According to r²SCAN, an O atom (bonded to 2 In and 1 Zn; 1.83 Å from the defect) at an O vacancy holding one H (charge +1; as H on metal; the missing O was bonded to 3 In and 1 Zn; nearest metals In at 1.8 Å, In at 2.5 Å, In at 2.8 Å, In at 2.9 Å and Zn at 3.0 Å) in a-InGaZnO4 at a low density of 5.53 g/cm³ (remark: not checked against measurements; a learned potential made the glass; without the cell's charged background, about 0.2 eV higher per unit of positive charge; with the core hole its sign may differ) has an initial-state O 1s binding-energy shift (relative to its element's mean in the defect-free film) of -0.29 eV and an initial-state O 1s binding-energy shift (relative to the same atom without the defect) of -0.07 eV.

According to r²SCAN, a Se_O center in o-HfO2 (space group Pca21) (Wyckoff 4a site, coordinated by 3 Hf and 1 O, mean neighbour distance 2.21 Å) (remark: this charge state isn't settled) has a distance from the Se atom to its nearest neighbour, Hf (charge -1) of 2.46 Å, a displacement of the Se atom from the lattice site (charge -1) of 0.41 Å, a distance from the Se atom to its nearest neighbour, Hf (charge -2) of 2.46 Å, a displacement of the Se atom from the lattice site (charge -2) of 0.40 Å, a distance from the Se atom to its nearest neighbour, Hf (charge -3) of 2.49 Å and a displacement of the Se atom from the lattice site (charge -3) of 0.44 Å.

At the HISS level, V_O-V_Si in α-quartz SiO2 (space group P3221) (spin magnetic moments of 0 and 1 μB in charge states 0 and -1, respectively, metastable in charge state -1) (remark: a lower electronic state was found; such values missed their lab check) shows a vertical photoionization energy (electron release from charge -1) of 8.62 eV and a vertical emission energy if radiative (hole capture at charge -1) of 0.35 eV.

According to rev-vdW-DF2//r²SCAN+rVV10, the etch step *Ti + *NH2 + HCl(g) → *Ti-Cl + NH3(g) (HCl turning NH2 into NH3; once the site has reacted with 2 HCl) on bare TiN(100) (1.16 nm² cell) (remark: not checked against measurements; a better way to the gas may need less; no saddle was found; the barrier from the intact adsorbed state is unknown) has an overall barrier (largest rise from any state to a later one, desorption included) of 1.31 eV.

At the B2GP-PLYP-D3(BJ)//ωB97X-D3(BJ) level, the Br⁻ + SiFI⁺ ion-pair channel of gas-phase SiFBrI under electron impact (remark: not checked against measurements) shows a thermochemical threshold energy at 0 K of 8.27 eV.

According to rev-vdW-DF2//r²SCAN+rVV10, the reaction SiH4(g) + Cl* → SiH3* + HCl(g) (exchange with a surface group; the two bonds swap partners) at a surface Si atom on Cl-covered Si(001)-2×1 (2.36 nm² cell) (remark: not checked against measurements; includes a rearrangement after desorption; other bonds change too) has an overall barrier (largest rise from any state to a later one, desorption included) of 1.78 eV.

According to r²SCAN+rVV10//rev-vdW-DF2, dissociation of adsorbed N2H4 into 2 adsorbed NH2 on Ir(111) at a F precoverage of 13.6 nm⁻² (surface cell area 1.03 nm²) (remark: the same calculation in rev-vdW-DF2 missed its lab check on clean surfaces' barriers; no saddle, and the path may rise further) has an energy of the proposed path's top above the adsorbed reactant of 0.99 eV and an energy of the proposed path's top above the separately adsorbed products of 0.79 eV.

According to r²SCAN, Te-doped t-HfO2 (P42/nmc, 6.25% Te on cation sites) (fully relaxed, single Hf30Te2O64 SQS) (remark: the same calculation in r2SCAN+rVV10 missed its lab check; the tetragonal cell is distorted, and is tetragonal only on average) has an energy relative to the polar Pca21 phase of 77.4 meV per formula unit.

At the r²SCAN level, a free-standing 4.05 nm thick (111) film of Au (space group Fm-3m) (17 atomic layers) (remark: not checked against measurements) shows an excess energy over the bulk crystal (0 K) of 0.047 eV/atom and an excess energy per nominal surface area (0 K) of 0.87 J/m².

According to r²SCAN+rVV10, SiBr4 on the bare p(2×2)-reconstructed Ge(100) surface with buckled dimers (coverage 0.78 per nm², reacted: split into SiBr3 (on Ge) and Br (on Ge), 1 Br-Si bond opened) (remark: this method missed its lab check; other products may be lower) has a reactive adsorption energy from the gas (negative if exothermic) of -2.19 eV.

According to r²SCAN, Au diffusing by the vacancy mechanism in Al2Cu (space group I4/mcm) (substitutional on the Al site, paired with an Al vacancy, chemical potentials limited by the elemental phases or spontaneous vacancy formation, competing compounds neglected) (remark: this method missed its lab check; an upper bound; diffusion in real samples may be far faster) has an activation energy of diffusion with equilibrium vacancies (Cu-rich) of 1.38 eV and an activation energy of diffusion with equilibrium vacancies (Al-rich) of 1.62 eV.

According to scalar-relativistic Hartree-Fock, an isolated neutral Cu–Kr atom pair (lowest-lying state found, central collision (b = 0), energy in the centre-of-mass frame) (remark: not checked against measurements) has a distance of closest approach (at 1 eV) of 2.370 Å, a distance of closest approach (at 3 eV) of 1.916 Å, a distance of closest approach (at 10 eV) of 1.577 Å, a distance of closest approach (at 30 eV) of 1.303 Å, a distance of closest approach (at 100 eV) of 1.022 Å and a distance of closest approach (at 300 eV) of 0.804 Å.

According to ωB97M-V/SMD//B3LYP-D4 with no outer waters and a literature proton hydration energy, the reaction [TiO(C2H2O4)(H2O)4]²⁺ ⇌ [Ti(C2O4)(OH)(H2O)3]⁺ + H2O + H⁺ in aqueous solution (ligand, in any protonation state: oxalate) (remark: this method missed its lab check; the method's mean absolute error on like measurements is 4.1 log units) has a pKa at 25 °C of -12.4 and a standard Gibbs energy of reaction at 25 °C of -70.6 kJ/mol.

At the PBE0-D3(BJ) level, the gas-phase reaction InH3 → InH2 + H shows a In-H distance to the leaving ligand in the reactant of 1.725 Å, a total Wiberg-Mayer bond order to the leaving ligand of 0.94, a relaxed force constant of the bond that breaks of 189 N/m, a Bader charge on the leaving ligand in the reactant of -0.37 e and an electronic dissociation energy to unrelaxed fragments of 303 kJ/mol.

According to r²SCAN ΔSCF on r²SCAN+rVV10 geometries, a C atom (bonded to 3 H, and to Ru of the surface) of intact adsorbed AlMe3 on (2×2)-O/Ru(0001) (0.25 ML, hcp hollow) (adsorbate coverage of 0.99 per nm²) (remark: its lab check passed, but had no case like this; partly dissociated, with a bond stretched by over 18%; at best metastable, as a reacted form is lower) has a core-level C 1s binding energy (from the Fermi level, calibrated to one measured line) of 283.71 eV.

According to rev-vdW-DF2, COOH* dissociation to CO* + OH* on TaSi2(10-12)-Si (remark: this method missed its lab check; the surface itself rearranges) has an activation barrier from the adsorbed reactant of 0.88 eV.

At the PBEsol level, the band of the O-H stretch of hydrogen-bonded OH bonded to two Al (the higher in wavenumber of 2 such; 2 modes per cell) at the reacting site after the step O-H* + O-MoF5* → (O)2MoF4* + HF (earlier: MoF6 binds at O-H and loses F as HF) on hydroxyl-covered (0001) face of alpha-Al2O3 with 15.3 bridged OH groups/nm² (cell area 1.4 nm²) (remark: not checked against measurements; the product may have lower forms; rough, from few k-points) shows an infrared intensity (per cell, summed over both in-plane directions) of 950 km/mol.

At the r²SCAN-D4//ωB97X-D3(BJ) level, the gas-phase dissociative ionization e⁻ + MoMeCl4 → MoCl4 + CH3⁺ + 2 e⁻ (remark: not checked against measurements) shows a thermochemical threshold energy at 0 K of 11.11 eV.

At the optB88-vdW//r²SCAN+rVV10 level, the reaction Hf(NMe2)4 → Hf(NMe2)3* + NMe2* (Hf(NMe2)4 = tetrakis(dimethylamido)hafnium) at a full inhibitor layer of 3-hexyne (bound by hexyne → C6H9* + ½ H2; 3.4 per nm²), less one molecule per cell, on bare W(110) (1.48 nm² cell) (remark: not checked against measurements) shows a transition-state energy (relative to the separated reactants) of 0.42 eV, an activation barrier (from the adsorbed state) of 1.48 eV, a shift of the transition-state energy by the inhibitor (inhibited less uninhibited surface, each at its best site) of 3.38 eV and a reaction energy (from the separated reactants to the adsorbed products) of -0.20 eV.

According to r²SCAN+rVV10, the reaction La* + 3 F* + NMe3(g) → La vacancy + LaF3(NMe3)(g) at a top La atom (originally bonded to 9 F) on LaF3 surface with (0001) orientation (1.33 nm² surface cell) (remark: not checked against measurements) has an overall reaction energy per atom removed of 5.15 eV.

According to scalar-relativistic r²SCAN, an isolated neutral Fe–Rh atom pair (lowest electronic state obtained, classical binary collision, repulsive part of the potential only, energy in the centre-of-mass frame) (remark: not checked against measurements) has a momentum-transfer cross section (at 100 eV) of 3.68 Å², a momentum-transfer cross section (at 300 eV) of 2.39 Å², a momentum-transfer cross section (at 1000 eV) of 1.37 Å² and a momentum-transfer cross section (at 3000 eV) of 0.737 Å².

At the ωB97M-V/SMD//B3LYP-D4 level, the wet-etch reaction in which liquid water breaks the Si-Si bond of silicon modeled as a SiH2F-SiH3 cluster (neat H₂O, 3 added explicit H₂O, associative route other than the lowest-lying one located) (remark: this method missed its lab check) shows a Gibbs energy barrier at 25 °C (largest rise from the reactants or any minimum reached first) of 93.1 kJ/mol.

According to RPBE, Cu (space group Fm-3m) (stretched equally in all directions within (100), thickness unconstrained) (remark: not checked against measurements) has an ideal biaxial strength (first peak of the true stress) of 2.94 GPa and an engineering biaxial strain at the peak stress of 5 %.

At the PBEsol ΔSCF on r²SCAN+rVV10 geometries level, a C atom (in C3H9Si; bonded to 3 H and Si; one of 3 alike) of the adsorbed product of the step O-H* + SiMe3(NMe2) → O-SiMe3* + HNMe2 on OH/4H-SiC(0001) (1 OH on every top-layer Si) (adsorbate coverage of 1.02 per nm²) (remark: its lab check passed, but had no case like this; an idealized termination; the product may have lower forms) shows a core-level C 1s binding energy (from the vacuum level of the adsorbate-free surface, calibrated to one measured line) of 288.96 eV and a core-level C 1s binding-energy shift (relative to the substrate's own line) of 1.09 eV.

According to optB88-vdW//rev-vdW-DF2, the reaction SiO* → O* + Si* on Si-terminated hexagonal MoSi2(10-11) (remark: not checked against measurements) has a reaction energy (each species adsorbed separately) of -0.16 eV.

According to r²SCAN+rVV10, an isolated slab with 8 metal-atom layers built from bulk ferroelectric Pca21 Hf0.5Zr0.5O2 in the (011) orientation (polarization along c, alternating Hf and Zr planes, 1 F⁻ adsorbed on the positive surface and as many O replaced by F on the negative surface per 37 Å² cell) (remark: not checked against measurements) has a polar displacement in the film's middle as a share of the bulk's (along the bulk's direction) of 105 %, a polar displacement of the cations relative to the anions in the film's middle (in-plane magnitude) of 0.212 Å and a polar displacement of the cations relative to the anions in the film's middle (toward the positive face) of 0.217 Å.

According to ωB97M-V/SMD//B3LYP-D4, the aqueous cleavage of the Si-H bond of SiHF2-H by HF (3 further explicit waters, etchant at 1 mol/L, associative path) (remark: this method missed its lab check) has a Gibbs energy barrier at 25 °C (largest rise from the reactants or any minimum reached first) of 55.8 kJ/mol, a log10 of the Eyring rate per bond in s⁻¹ (25 °C, 1 mol/L of etchant) of 3.0 and a log10 of the second-order Eyring rate constant per bond in L mol⁻¹ s⁻¹ (25 °C, dilute limit) of 3.0.

At the r²SCAN+rVV10//rev-vdW-DF2 level, Ni(Me-amd)2 adsorbed on Si-terminated NiSi2(111) (Me-amd: N,N'-dimethylacetamidinate) (remark: the same calculation in rev-vdW-DF2 missed its lab check) shows an adsorption energy (negative if bound) of -4.29 eV and a formation energy (against Ni(s), CH4(g), NH3(g) and H2(g)) of 7.41 eV.

According to LDA, antipolar orthorhombic (Pbca) Hf0.5Zr0.5O2 with Ce on 25% of the cation sites (stress-free, one quasi-random Hf12Zr12Ce8O64 cell) has a shortest edge of the pseudocubic cell of 5.101 Å, a middle edge of the pseudocubic cell of 5.126 Å and a longest edge of the pseudocubic cell of 5.250 Å.

At the r²SCAN+rVV10 level, a free-standing (100) film of 10 cation layers cut from brookite (Pbca) TiO2 (indexed on a 9.2 × 5.4 × 5.1 Å cell, bare) (remark: not checked against measurements) shows a mean bond length of O bound to 2 cations (at the surface) of 1.83 Å, a mean Bader charge of O bound to 2 cations (at the surface) of -1.06 e, a mean bond length of O bound to 3 cations (at the surface) of 1.95 Å and a mean Bader charge of O bound to 3 cations (at the surface) of -1.17 e.

At the B2GP-PLYP-D3(BJ)//ωB97X-D3(BJ) level, the dissociative attachment process e + SbH2(NCO) → H + SbH(NCO)⁻ in the gas phase (remark: not checked against measurements) shows a thermochemical threshold energy at 0 K of 0.88 eV.

At the PBE0-D3(BJ)//ωB97X-D3(BJ) level, dissociative ionization of gas-phase AgCl(C2H4) by electron impact to give Ag(C2H4)⁺ + Cl + 2e⁻ (remark: not checked against measurements) shows a thermochemical threshold energy at 0 K of 10.25 eV.